Task: estimate the GGA-PBEsol result for TaTiMo4 (space group P-3m1, trigonal).
Answer: ab-plane ρ × λ 7.308 10⁻¹⁶ Ω m², ρλ along the c-axis 7.107 10⁻¹⁶ Ω m², Poisson's ratio from the Hill-averaged bulk and shear moduli 0.350, longitudinal wave speed cL in a polycrystal 5.598 km/s, polycrystalline transverse sound velocity 2.687 km/s and ΘD (elastic) 359.8 K

Q: What does r²SCAN give for bcc W (+1% strain applied along the [111] axis)?
A: The ab-plane ρ × λ is 8.919 10⁻¹⁶ Ω m², the ρλ along the c-axis is 9.036 10⁻¹⁶ Ω m², the strain energy is 1.200 meV/atom and the uniaxial normal stress (compression negative) is 2.938 GPa.